DFT results

* K2HTiF7 in P2_1/m: HSE06 theoretical widest band gap in the vicinity of the Fermi level 7.292 eV, theoretical energy gap between occupied and unoccupied states 7.292 eV
* CsCNSe in Pnma, (010) facet, 9.5 Å thin film: r²SCAN surface energy γ 0.1 J m-2